Calculated properties

formula & space group & case & method & result \\
\hline
YAu4Sn & P4/mmm & (101) surface, 13.5 Å film & DFT (PBEsol) & specific surface energy 1.2 J m⁻² \\
InPdZr$_6$(100) surface & I4/mmm & 8.8 Å film & r2SCAN meta-GGA & average nearest-neighbor distance 2.927 angstrom; film thickness t from the outermost nuclear positions 7.032 angstrom; shortest interatomic contact 2.816 angstrom \\